The neutral Sb vacancy (site 2 of 2) in In6PAs3Sb2 (Pmm2, orthorhombic) (24-atom cell, μ_i = μ_i(pure element)) was studied in LDA, where its E_form equals 1.98 eV.
The neutral O vacancy in CuNaO (I4/mmm, tetragonal) (36-atom cell, μ_i = μ_i(pure element)) was studied in GGA-PBEsol, where its E_form equals 3.96 eV.
Within MACE-MPA-0 (machine-learned potential), a neutral P vacancy (next to 3 Al and 1 In) in InAl4P3As2 (Cm) (30-atom cell, from the pure elements) is found to have an E_form of 2.97 eV.
A neutral Ti vacancy (site 2 of 2) in HfZrTi2O8 (I-4m2) (36-atom cell, from the pure elements) was studied in GGA-PBEsol (remark: doubtful: it includes the strain energy of another functional's geometry), where its E_form equals 14.63 eV.
Within r²SCAN+D3(BJ), the neutral Zn vacancy (site 3 of 3) in In2Zn3S6 (P3m1, trigonal) (33-atom cell, μ_i = μ_i(pure element)) is found to have an E_form of 2.65 eV.
A neutral native N interstitial in InGa2N3 (P3m1, trigonal) (24-atom cell, μ_i = μ_i(pure element)) was studied in PET-OMat-S (machine-learned potential), where its E_form equals 3.64 eV.
Within GGA-PBEsol, a neutral In antisite on the Ag site in chalcopyrite AISe (32-atom cell, μ_i = μ_i(pure element)) is found to have an E_form of 0.71 eV.
Within GGA-PBEsol, the neutral Ga vacancy in Ga2Y (P6/mmm, hexagonal) (in the yttrium-rich limit, using a cell of 24 atoms) is found to have an E_form of 0.64 eV.
Within PET-OMat-S (machine-learned potential), a neutral Mo antisite on the W site in MoWTa (I4mm, tetragonal) (27-atom cell, μ_i = μ_i(pure element)) is found to have an E_form of -0.07 eV.
The neutral Y vacancy in AlSc2YN4 (R3m, rhombohedral) (32-atom cell, μ_i = μ_i(pure element)) was studied in LDA, where its E_form equals 8.16 eV.
Within PET-MAD-S 1.6 (machine-learned potential), the neutral N vacancy in InBNSb (R3m, rhombohedral) (28-atom cell, μ_i = μ_i(pure element)) is found to have an E_form of 2.06 eV.
A neutral Al antisite on the Sc site (site 1 of 2) in Al2Sc3N5 (C2/m, monoclinic) (30-atom cell, μ_i = μ_i(pure element)) was studied in LDA (remark: doubtful: it includes the strain energy of another functional's geometry), where its E_form equals 1.78 eV.
A neutral H interstitial defect in MoWN2 (P6_3/mmc, hexagonal) (32-atom cell, μ_i = μ_i(pure element)) was studied in SCAN (remark: doubtful: it includes the strain energy of another functional's geometry), where its E_form equals 1.67 eV.
Within r²SCAN, a neutral Na vacancy in NaSb2 (Fd-3m) (48-atom cell, Sb-rich) (remark: doubtful: the cell's symmetry or starting geometry may have kept it from a lower structure) is found to have an E_form of 0.83 eV.
Within GGA-PBEsol, a neutral Cd antisite on the S site in ZnCdSSe (P3m1, trigonal) (36-atom cell, μ_i = μ_i(pure element)) is found to have an E_form of 3.93 eV.
A neutral Se antisite on the Zr site in ZrSeTe (P3m1, trigonal) (27-atom cell, μ_i = μ_i(pure element)) was studied in vdW-DF (remark: doubtful: it includes the strain energy of another functional's geometry), where its E_form equals 4.25 eV.
Within PET-MAD-S 1.6 (machine-learned potential), a neutral native Li interstitial in PtLiF6 (R-3, rhombohedral) (32-atom cell, μ_i = μ_i(pure element)) is found to have an E_form of -5.93 eV.
Within PET-OMat-S (machine-learned potential), a neutral Mg vacancy (site 1 of 2) in Mg2Zn3O5 (R3m) (30-atom cell, from the pure elements) is found to have an E_form of 8.05 eV.
Within r²SCAN, the neutral Si vacancy in hafnium(IV) silicate (Cmmm, orthorhombic) (24-atom cell, μ_i = μ_i(pure element)) (remark: doubtful: it includes the strain energy of another functional's geometry) is found to have an E_form of 12.46 eV.
A neutral native Zr interstitial in zirconium oxide (P4_2/nmc, tetragonal) (in the oxygen-rich limit, using a cell of 48 atoms) was studied in GGA-PBE (remark: doubtful: it includes the strain energy of another functional's geometry), where its E_form equals 13.92 eV.
The neutral N vacancy (site 1 of 7) in ZrHf7CN7 (P1, triclinic) (32-atom cell, μ_i = μ_i(pure element)) was studied in r²SCAN (remark: doubtful: it includes the strain energy of another functional's geometry), where its E_form equals 3.42 eV.
Within GGA-PBE, the neutral P vacancy (next to 1 Al and 3 B) in AlInB2P4 (R3m, rhombohedral) (32-atom cell, μ_i = μ_i(pure element)) is found to have an E_form of 2.90 eV.
A neutral C vacancy (site 2 of 6) in NbSi5C6 (P3m1) (48-atom cell, from the pure elements) was studied in GGA-PBE, where its E_form equals 3.08 eV.
Within GGA-PBEsol, the neutral Rb vacancy in SnRbCsI6 (F-43m, cubic) (36-atom cell, μ_i = μ_i(pure element)) is found to have an E_form of 3.84 eV.